Simulation summary

- hydroxylated hexagonal La2O3(0001), with 10.0 OH per nm², band of the bend of OH bonded to two La and Mo (the lower in wavenumber of 2 such; one mode per cell) at the reacting site after the step O-H* + MoO2Cl2 → O-MoO2Cl* + HCl, 1.2 nm² cell: rev-vdW-DF2 (remark: such values missed their lab check in r2SCAN+rVV10; one of several forms of this termination; the product may have lower forms) harmonic vibrational wavenumber ν̃ 784 cm-1
- •C≡Si3 defect near the interface of SiO2 on polar-face 4H-SiC in model 3, 0.7 Å into the 4H-SiC from interface 2, the C face, (000-1), of 4H-SiC against SiO2, total charge +1, reaction: C-H → bare C + H in a nearby bond: r2SCAN (remark: one path at one site in one model; the bonds that change differ from those named; the products have a lower arrangement; the same calculation in HSE06 missed its lab check) energy of the final state relative to the neutral passivated site alone and a hole at the valence edge of 4H-SiC 2.75 eV
- gas-phase conversion of RuO(NH2)2F2 to RuO(NH2)3F via protonolysis by NH3 with release of HF: transition-state theory with Eckart tunneling on PW6B95-D3(BJ)//ωB97X-D3(BJ) (ωB97X-V for some structures) (remark: the same calculation in ωB97M-V missed its lab check on rates) log10 k at 100 °C (high-pressure limit, k in cm³ molecule⁻¹ s⁻¹) -18.5, log10 k at 200 °C (high-pressure limit, k in cm³ molecule⁻¹ s⁻¹) -17.5, log10 k at 300 °C (high-pressure limit, k in cm³ molecule⁻¹ s⁻¹) -16.9, log10 k at 400 °C (high-pressure limit, k in cm³ molecule⁻¹ s⁻¹) -16.4
- reaction Sc(Me-amd)3* → Sc(CH3NC(CH3)NCH2)(Me-amd)2* + H* on Al/Sc-terminated Al3Sc(111) precovered with 10.3 Sc per nm², 2.03 nm² cell, Me-amd: N,N'-dimethylacetamidinate: r2SCAN+rVV10//rev-vdW-DF2 (remark: the same calculation in rev-vdW-DF2 missed its lab check on clean surfaces' barriers; the barrier may be too high, as the path starts above the reactants' lowest state; the surface itself rearranges) apparent activation barrier, referenced to the gas-phase reactant -6.63 eV
- AlH3Cl(ads) → AlH3(ads) + Cl(ads) on RuAl(110) with mixed Al/Ru termination: harmonic transition-state theory on rev-vdW-DF2 (remark: this method missed its lab check on barriers; the saddle is mainly another motion than the bond's breaking) log10 of the forward rate constant in s⁻¹ at 200 °C 11.1, log10 of the forward rate constant in s⁻¹ at 300 °C 11.4, log10 of the forward rate constant in s⁻¹ at 400 °C 11.6, log10(k_rev/s⁻¹) at 300 °C, per site at unit coverages 8.1
- magnesia, vacant Mg site (VMg), spin state with total moment 4 μB for defect charge +2 and 3 μB for defect charge +1: r2SCAN (remark: the spin is unsure; one charge would lose its carrier to a band; depends on the cell's size; this method missed its lab check) (2+/1+) defect level above the top of the valence band -0.37 eV, (2+/1+) defect level below the bottom of the conduction band 6.06 eV
- vanadium mononitride in P-6m2, Bi-on-N substitution (Bi_N): r2SCAN Bader charge on Bi -0.26 e, μ(Bi) 0 μB, relaxation volume ΔV_rel 23.3 Å^3, nearest Bi–V separation 2.33 Å, nearest Bi–N separation 2.71 Å
- amorphous InGaZnO4 of low density (5.53 g/cm³), metal atom (of those within 4 Å) whose 1s level changes most at an O vacancy (charge +2): LAK ΔSCF on r2SCAN geometries (remark: not checked against measurements; a learned potential made the glass; without the cell's charged background, about 0.2 eV higher per unit of positive charge; some sites include a lasting rearrangement of the glass) mean Zn 2p core-level binding-energy shift over the 3 sites bonded to 4 O (relative to the Zn mean in the defect-free film) 0.31 eV
- m-hafnium dioxide, Os-on-Hf substitution (OsHf), charge 0, spin 1, about C1 symmetry, nucleus: O with 3 Hf at 2.07 to 2.13 Å, 2.71 Å from the atom with the most spin: DD-PBE0 on HSE06 geometries isotropic ¹⁷O hyperfine constant A_iso -12.6 MHz, A_dip(¹⁷O) (A∥ = A_iso + 2A_dip) -3.67 MHz, electric quadrupole interaction constant eQV_zz/h of O-17 1.48 MHz, ∫(ρ↑ − ρ↓) dV over the atom's Voronoi cell 0.049 electrons
- an O vacancy near the interface of amorphous SiO2 on β-Ga2O3(-201), 1.0 Å into the β-Ga2O3 from interface 1: TASK (remark: one site in one model; a metastable level in HSE06; the same calculation in HSE06 missed its lab check) (+2/+1) CTL referenced to the VBM of β-Ga2O3 1.73 eV, (+1/0) CTL referenced to the VBM of β-Ga2O3 1.53 eV
- 2H-MoS2 (P63/mmc) with Ti on 12.5% of the Mo sites (2.3×10²¹ cm⁻³), bulk layered crystal, periodic array of neutral dopants, at the undoped r2SCAN+rVV10 lattice: r2SCAN on r2SCAN+rVV10 geometries (remark: not checked against measurements) SOC correction to EV − EF in a rigid-band model of the pristine host at equal hole density 0.000 eV
- Mg3CdTe4 in P-43m, B on Te's site, an ordered alloy, in the growth that favours it most, with chemical potentials relative to the elements of -0.04 eV for B and -1.03 eV for Te: r2SCAN+rVV10 with HSE06 band edges (remark: a lower state may be missing; an unsure finite-size correction; not checked against measurements) charge-state +5 formation energy (EF at the VB maximum) 3.21 eV
- amorphous oxide of In and Zn in the atomic ratio 1:3, Zn atom (bonded to 4 O; 3.40 Å from the defect) at interstitial H (charge -1; as a hydroxyl; nearest metals In at 2.6 Å, Zn at 2.7 Å, In at 2.7 Å, Zn at 2.9 Å and Zn at 2.9 Å): r2SCAN (remark: such values missed their lab check; a learned potential made the glass; it may ionize in a larger cell; metals trap two of the electrons, and in HSE06 such forms are almost never as stable as charge +1; includes a lasting rearrangement of the glass) ⁶⁷Zn NQCC (C_Q) 20.7 MHz, η (EFG) 0.33
- amorphous oxide of In and Ga in the atomic ratio 2:1, O atom (bonded to 3 In and 1 Ga; to 2 In and 1 Ga without the defect; 3.97 Å from the defect) at an O vacancy (charge +2; the missing O was bonded to 3 In and 1 Ga; nearest metals In at 2.4 Å, Ga at 2.5 Å, In at 2.5 Å, In at 2.6 Å and Ga at 3.3 Å): r2SCAN (remark: such values missed their lab check; a learned potential made the glass; includes a lasting rearrangement of the glass) C_Q (e²qQ/h) of ¹⁷O -1.30 MHz, η (EFG) 0.45
- N dangling bond (back-bonded to two Si atoms) with added F near the Si2N2O/Si(001) interface, depth in a-Si2N2O = 3.2 Å, relative to interface 2: r2SCAN (remark: one site in one model; the site was built around H, so may be tight; a lower structure may be missing; not checked against measurements) Eb,F (positive if bound) w.r.t. interstitial F 3.3 Å into amorphous Si2N2O at EF = EV(Si) -0.27 eV, binding energy of F relative to an interstitial F 3.3 Å into the amorphous Si2N2O, EF at midgap of Si (positive = bound) -1.03 eV, binding energy of F relative to an interstitial F 3.3 Å into the amorphous Si2N2O, EF at the conduction-band minimum of Si (positive = bound) -1.79 eV
- supported Ag cluster (2 atoms) on clean TiO2(110) in the rutile structure, lowest-energy structure found, unreacted with the surface: r2SCAN+rVV10 (remark: this method missed its lab check; depends on the slab's thickness) cluster binding energy per atom vs. separated adatoms on the surface (positive = bound) 0.75 eV, detachment energy of one atom to an isolated adatom 1.50 eV, excess energy per atom relative to the bulk metal 1.34 eV, energy released per atom on forming the adsorbed cluster from free gas-phase atoms (positive if exothermic) 1.83 eV
- β-trisilicon tetranitride, Mg-Ti pair (MgSi–TiSi), total spin moment of 0 μB in the 0 charge state and 1 μB in the -1 charge state, with a metastable structure in the -1 charge state: DD-r2SCAN (remark: such values missed their lab check) vertical PL energy, conduction band electron captured by the defect at q = 0 2.21 eV, optical ionization energy (vertical) for hole detrapping from charge 0 4.74 eV
- 4-atom indium cluster on the (111) surface of rhodium, before reaction with the surface: RPBE (remark: the same calculation in r2SCAN+rVV10 missed its lab check) heaped or upright form energy, taken relative to the flat-lying form 0.93 eV
- Cl diffusion along the coincidence interface of Cu(111) with N-terminated wurtzite AlN(000-1), coincidence-site match of 13:9 surface cells, θ = 13.9°, AlN strain -2.2%, -2.2%: PBEsol (remark: the same calculation in r2SCAN missed its lab check; an idealized interface; the cell's two interfaces act on each other across the thin layer) Q ∥ [-101] (incl. any defect formation) 0.80 eV, Q ∥ [1-21] (incl. any defect formation) 0.80 eV, change in diffusion activation energy from bulk to boundary (direction of lowest activation energy) -0.79 eV, ΔQ + E_seg for the direction of lowest activation energy, with ΔQ = Qgb − Q_bulk -2.39 eV
- hydroxylated m-ZrO2(-111) slab with 4.5 bridge-bonded OH per nm² of surface, C atom (bonded to 2 H, C and I) of intact adsorbed EtI, θ = 0.75 nm⁻²: PBEsol ΔSCF on r2SCAN+rVV10 geometries (remark: not checked against measurements) core-level C 1s binding-energy shift (relative to C bonded to 2 H, C and I in gaseous EtI) -1.05 eV
- SiO2(101) (α-cristobalite, 4.9 single silanols/nm²), band of the bend of CH bonded to two C and Ru (mixed with the C-C stretch of CH bonded to two C and Ru; the highest in wavenumber of 6 such; 2 modes per cell) at the reacting site after the step O-H* + RuCpEt(CO)2 → O-Ru(C5H5)(CO)2* + C2H6, slab model with a cell area of 1.6 nm²: PBEsol (remark: such values missed their lab check in r2SCAN+rVV10; the product may have lower forms) intensity-weighted average harmonic wavenumber 1408 cm-1
- CH3N(CH)CHC(CH2)O on a NiSi(010) surface terminated by both Ni and Si atoms (indexed with b < a < c): rev-vdW-DF2 net charge of the adsorbed species by Bader analysis -1.66 e, adsorption-induced work function shift Δφ for a surface area of 1.16 nm² per adsorbate -1.38 eV, harmonic ν_max of the adsorbate 3060 cm-1
- Si(100)-2×1 with the dangling bond of every dimer atom saturated by one H, etch step (*Si)2(*SiH)Si• + FNO(g) → (*Si)2(*SiH)SiF + NO(g) (the dangling bond taking F from FNO), lateral cell size: 1.18 nm²: RPBE//r2SCAN+rVV10 (remark: not checked against measurements; other bonds change too) ΣE(isolated products) − ΣE(isolated reactants) -2.53 eV, ΔE_rxn from isolated reactants to adsorbed products (before desorption) -3.42 eV, desorption energy of the gas-phase product 0.89 eV
- nickel in Fm-3m, A step (close-packed, with a square microfacet) on the (111) surface, single-layer height, without reconstruction: RPBE on rescaled PBEsol geometries (remark: not checked against measurements; fitted to a few narrow terraces) prefactor A of the repulsive energy per unit length A/w² between steps a distance w apart 86 meV Å